Calculations on MnNiNa2O4 (P2/m, No. 10) with r2SCAN+U yield a number of electrons in occupied 3d states per Ni atom of 8.2, a Ni 3d-band center vs. VBM (occupied states) of -2.95 eV, a number of electrons in occupied 3d states per Mn atom of 4.8, a Mn 3d-band center vs. VBM (occupied states) of -4.90 eV, a number of electrons in occupied 2p states per O atom of 5.1 and an O 2p-band center vs. VBM (occupied states) of -3.59 eV. With r2SCAN meta-GGA, we obtain for Li3Y3PaS8 (R-3m) a calculated smallest direct gap of 0.29 eV and a calculated Eg (with SOC) of 0.14 eV. Calculations on VPaSr2S6 (P21/c, No. 14) with HSE06 hybrid DFT yield a calculated smallest direct gap of 1.87 eV and a calculated Eg (with SOC) of 1.81 eV. Calculations on CoBiF6 (P-1, No. 2) with r2SCAN+U yield a B0 of 19 GPa.